Computed values

amorphous SiO2 surface bearing 4.1 OH groups per nm², reaction O-H* + AlEt3 → O-AlEt2* + C2H6 (AlEt3 = triethylaluminium), 1.45 nm² cell, gas at 10 Pa; transition-state theory on HSE06-D3(BJ)//r²SCAN+rVV10 (remark: r2SCAN+rVV10 missed its lab check on sticking probabilities; one patch of a glass that a learned potential made; the slab has a lower form); Arrhenius E_a of the reaction from the adsorbed state at 250 °C: 0.16 eV; log10(k/s⁻¹) from the adsorbed state at 250 °C: 11.8; common logarithm of the rate coefficient for the reverse process (per second) at 250 °C: -6.5; log10 of the reactive sticking probability at 250 °C: 0.0